Calculations on trigonal RuCo2Si6 [P-3m1, No. 164] ((11-20) in-plane biaxial strain of +1%) with DFT-PBEsol yield a strain normal to the (11-20) plane of -1.067 %.

With DFT-PBE, we obtain for hexagonal FeNiGe [P63/mmc, No. 194] ((11-20) in-plane biaxial strain of +1.6%) a strain normal to the (11-20) plane of -2.045 %.

Calculations on trigonal CdZnS2 [P3m1, No. 156] ((11-20) in-plane biaxial strain of -3%) with DFT-PBEsol yield a strain normal to the (11-20) plane of 3.480 %.

Calculations on hexagonal molybdenum diboride (MoB2) [P63/mmc, No. 194] ((11-20) in-plane biaxial strain of +1.5%) with DFT-PBEsol yield a strain normal to the (11-20) plane of -0.803 %.

Calculations on Ag9InSn2 [P-6m2] (-2.4% biaxial strain in the (11-20) plane) with DFT-PBE yield a strain normal to the (11-20) plane of 3.926 %.

With DFT-PBEsol, we obtain for trigonal Zn2SeTe [P3m1, No. 156] ((11-20) in-plane biaxial strain of -0.5%) a strain normal to the (11-20) plane of 0.417 %.

With DFT-PBEsol, we obtain for SnSi3Ge4 [P3m1] (+1% biaxial strain in the (11-20) plane) a strain normal to the (11-20) plane of -0.533 %.

With DFT-r2SCAN, we obtain for hexagonal Ta2Al3C4 [P63/mmc, No. 194] ((11-20) in-plane biaxial strain of +2%) a strain normal to the (11-20) plane of -1.130 %.

Calculations on rhombohedral RbYS2 [R-3m, No. 166] ((11-20) in-plane biaxial strain of -2%) with DFT-PBE yield a strain normal to the (11-20) plane of 1.175 %.

Calculations on Ga3NPAs [P3m1] (+1.2% biaxial strain in the (11-20) plane) with DFT-PBEsol yield a strain normal to the (11-20) plane of -0.897 %.

Calculations on rhombohedral GaAl4As5 [R3m, No. 160] ((11-20) in-plane biaxial strain of +1%) with DFT-PBEsol yield a strain normal to the (11-20) plane of -0.588 %.

With DFT-PBEsol, we obtain for Fe2Rh3In [P-3m1] (-1% biaxial strain in the (11-20) plane) a strain normal to the (11-20) plane of 0.941 %.